1. 1T-TiSe2 (P-3m1), isolated sheet, 3-layer: PBE+D3(BJ) electron work function 5.3 eV
2. Si2C (C2221), (010) surface, 3.7 Å film: DFT (PBEsol) (remark: doubtful) electron work function 4.4 eV
3. WGeSi, (001) slab, film thickness ca. 12 Å, Miller indices {110} in the underlying tetragonal lattice, Pt substitution at the outermost Ge positions: DFT (PBEsol) electron work function 5.1 eV
4. MnP-type PdSi(001) surface (Pnma), 9.1 Å thin film: DFT (PBEsol) electron work function 4.7 eV
5. BN, nitrogen-site oxygen in a sheet, substitution level 1/16: BLYP electron work function 1.6 eV
6. δ-WN (P-6m2), (11-20) surface, 7.2 Å film: DFT (PBE) electron work function 4.5 eV; vs measured: WN (phase not stated): work function = 5 eV
7. MgSn, (100) slab, ~11 Å thick, indexed on the ordered crystal's axes, outermost Mg replaced by Ag: PBE+SOC electron work function 4.1 eV
8. L12 AuCu3(111) surface (Pm-3m), 10.7 Å thin film: DFT (PBEsol) electron work function 5.0 eV